Simulation summary

LaRh(010)/ZnGeAs₂(100) interface
functional: r2SCAN+rVV10 with HSE06 band edges
remark: this method failed a lab check: a barrier's change between two metals on one substrate
n-type SBH: 0.32 eV
p-type SBH: 0.70 eV

NiSi₂(110) on top of cubic LaAlO₃(110)
functional: r2SCAN+rVV10
remark: this method failed a lab check: work of separation
work of separation per unit area: 1.55 J m-2

F-43m BeS(110) on R-3c AlF3(10-14)
functional: r2SCAN+rVV10
work of separation per unit area: 1.08 J m-2
shortest film–substrate distance: 1.57 Å
dipole potential step across the interface: -1.89 eV

In₀.₁₈₇₅Ga₀.₈₁₂₅As₀.₁₂₅Sb₀.₈₇₅/In₀.₃₁₂₅Al₀.₆₈₇₅As₀.₅₆₂₅Sb₀.₄₃₇₅ interface, coherently strained to (001)-oriented GaSb
functional: HSE06 with spin–orbit coupling
barrier height for electrons going from In₀.₁₈₇₅Ga₀.₈₁₂₅As₀.₁₂₅Sb₀.₈₇₅ to In₀.₃₁₂₅Al₀.₆₈₇₅As₀.₅₆₂₅Sb₀.₄₃₇₅: 0.314 eV
barrier height for holes going from In₀.₁₈₇₅Ga₀.₈₁₂₅As₀.₁₂₅Sb₀.₈₇₅ to In₀.₃₁₂₅Al₀.₆₈₇₅As₀.₅₆₂₅Sb₀.₄₃₇₅: 0.499 eV
calculated bandgap of In₀.₁₈₇₅Ga₀.₈₁₂₅As₀.₁₂₅Sb₀.₈₇₅: 0.373 eV
calculated bandgap of In₀.₃₁₂₅Al₀.₆₈₇₅As₀.₅₆₂₅Sb₀.₄₃₇₅: 1.186 eV

H interstitial at the Pd(001)/GaAs(001) interface, 1.56 x 10^14 cm^-2
functional: HSE
remark: an idealized interface; the same calculation in r2SCAN failed its lab check on Si and Ge
energy to transfer the dopant from the GaAs interior to the interface: -2.40 eV
interfacial segregation energy (Pd bulk reference): -0.12 eV
dopant energy in bulk Pd relative to bulk GaAs: -2.28 eV

Pt(100) on top of PdTe(101̄0)
functional: r2SCAN+rVV10
work of separation per unit area: 2.70 J m-2
shortest film–substrate distance: 2.53 Å
work function difference (Pt minus PdTe): 0.85 eV

Sr₃SnO(110) on top of InAs(110)
functional: r2SCAN+rVV10
shortest film–substrate distance: 2.74 Å
dipole potential step across the interface: -2.30 eV

YRh₂ deposited on Ge(111)
functional: r²SCAN
interfacial energy σ: -0.03 J m-2